{"formula": "α-Al2O3", "sg": "R-3c", "case": "Ga on Al's site next to a vacancy of Al, charge -2, spin 1/2, about C1 symmetry, nucleus: Al with 6 O at 1.90 to 1.94 Å, part of the defect, 3.79 Å from the atom with the most spin", "xc": "r2SCAN on HSE06 geometries", "aluminum-27 nuclear quadrupole coupling eQV_zz/h [MHz]": 3.70, "net spin within the atom's Voronoi cell [electrons]": 0.000}
{"formula": "wurtzite AlN", "sg": "P63mc", "case": "Ca on Al's site next to Zn on Al's site, charge -1, spin 1/2, about Cs symmetry, nucleus: Al with 4 N at 1.86 to 1.89 Å, 1.86 Å from the atom with the most spin, mean of 2 alike", "xc": "HSE", "aluminum-27 nuclear quadrupole coupling eQV_zz/h [MHz]": -4.13, "quadrupolar asymmetry parameter ηQ": 0.71, "net spin within the atom's Voronoi cell [electrons]": -0.002, "PAW-sphere s spin population of the atom [electrons]": -0.003, "p contribution to the site's PAW-sphere spin magnetisation [electrons]": -0.006, "atomic d spin population ρd (PAW sphere) [electrons]": 0.004}